| formula | system | method | remark | result |
|---|---|---|---|---|
| hydroxylated (101) face of α-cristobalite SiO2 with 4.9 OH nm⁻² present as single silanols | band of the O-H stretch of weakly hydrogen-bonded OH bonded to Si (one mode per cell) at the reacting site before the step Y-O-H* + HfCl4 → Y-O-HfCl3* + HCl (earlier: YCp3 binds at O-H and loses Cp as CpH, then H2O replaces the grafted group's Cp with OH, releasing CpH (twice)), 1.6 nm² per periodic cell | rev-vdW-DF2 | one OH had gained or lost an atom beforehand, which the equation doesn't show | average bond length for the stretching mode 0.982 Å |
| hydroxylated monoclinic HfO2(-111), with 2.3 terminal OH and 2.3 bridging OH per nm² | band of the C-C stretch of CH bonded to two C and Ru (the lower in wavenumber of 2 such; one mode per cell) at the reacting site after the step O-H* + RuCp2 → O-Ru(C5H5)* + CpH, 1.3 nm² cell | DFT (PBEsol) | the product may have lower forms | average bond length for the stretching mode 1.436 Å |
| amorphous Si3N4 with 4.3 NH2 and 4.3 NH per nm² | band of the Si-N stretch of NH2 bonded to Si (mixed with the motion of the slab's own bonds; the higher in wavenumber of 2 such; one mode per cell) at the reacting site after the step N-H* + HfCl4 → N-HfCl3* + HCl, 1.2 nm² cell | r2SCAN+rVV10 | one small patch, and a learned potential made the glass; the product may have lower forms | average bond length for the stretching mode 1.689 Å; Cartesian harmonic force constant k coupling the two atoms along their bond 24.8 eV/Å²; assigned motion's contribution to the vibrational band 75 % |
| clean Ir(111) | band of the antisymmetric C-H stretch of CH3 bonded to C (4 modes per cell) at the reacting site before the step ZnEt* → Zn* + Et* (earlier: ZnEt2 dissociates at its bond to Et), 1.0 nm² per periodic cell | r2SCAN+rVV10 | - | average bond length for the stretching mode 1.097 Å |
| hydroxylated α-Al2O3(0001), with 15.3 bridging OH per nm² | band of the C-O stretch of CO bonded to Ru (the lower in wavenumber of 2 such; one mode per cell) at the reacting site after the step Ru(chd)(CO)3 → Ru(chd)(CO)2* + CO (chd = 1,3-cyclohexadiene), 1.4 nm² cell | rev-vdW-DF2 | the product may have lower forms | average bond length for the stretching mode 1.168 Å |
| a-InGaZnO4 surface at a coverage of 6.9 OH/nm² | band of the Ga-O stretch of O bonded to Ga and Ti (mixed with the Ti-O stretch of OH bonded to Ga and Ti; Ti-Cl stretch of Cl bonded to Ti; one mode per cell) at the reacting site after the step O-H* + TiCl4 → O-TiCl3* + HCl, 1.2 nm² per periodic cell | DFT (PBEsol) | one small patch, and a learned potential made the glass; the product may have lower forms | average bond length for the stretching mode 1.878 Å |
| clean Mo(110) | band of the symmetric C-H stretch of CH3 bonded to C (one mode per cell) at the reacting site after the step Pt(MeCp)Me3 → Pt(MeCp)Me2* + Me*, 1.1 nm² per periodic cell | rev-vdW-DF2 | other bonds also changed, which the equation doesn't show; the product may have lower forms | average bond length for the stretching mode 1.108 Å |
| GaAs(110), with one OH on each top Ga and one H on each top As | band of the O-H stretch of OH bonded to Ga (the lower in wavenumber of 2 such; one mode per cell) at the reacting site after the step O-H* + SiMe3(NMe2) → O-SiMe3* + HNMe2, 1.4 nm² cell | rev-vdW-DF2 | the product may have lower forms | average bond length for the stretching mode 0.978 Å |
| Ge(100)-(2×1) surface made up of H–Ge–Ge–OH dimers with all OH groups on one side of the row | band of the antisymmetric Hf-N stretch of N bonded to two C and Hf (mixed with the rock of CH3 bonded to N; symmetric N-C stretch of CH3 bonded to N; one mode per cell) at the reacting site after the step O-H* + Hf(NMe2)4 → O-Hf(NMe2)3* + HNMe2, 1.3 nm² per periodic cell | rev-vdW-DF2 | the product may have lower forms | average bond length for the stretching mode 2.030 Å |
| bare TiN(100) | band of the antisymmetric Ti-N stretch of N bonded to Mo and five Ti (the lower in wavenumber of 2 such; one mode per cell) at the reacting site after the step MoO2Cl2 → MoO2Cl* + Cl*, 1.2 nm² cell | r2SCAN+rVV10 | the product may have lower forms | average bond length for the stretching mode 2.139 Å; Cartesian harmonic force constant k coupling the two atoms along their bond 2.9 eV/Å² |
| bare MgO(100) | band of the antisymmetric C-H stretch of CH3 bonded to Si (4 modes per cell) at the reacting site after the step SiMe3(NMe2) → SiMe3* + NMe2*, 1.4 nm² cell | HSE06-D3(BJ) | the product may have lower forms | average bond length for the stretching mode 1.093 Å |
| H-terminated Si(110) (apart from the reaction site) | band of the antisymmetric Ge-H stretch of GeH3 bonded to Ge (2 modes per cell) at the reacting site after the step Ge2H6(g) → Ge2H5* + H* (at two bonded surface atoms (bare Si and bare Si)), 1.3 nm² per periodic cell | r2SCAN+rVV10 | the product may have lower forms | average bond length for the stretching mode 1.529 Å; Cartesian harmonic force constant k coupling the two atoms along their bond 15.8 eV/Å² |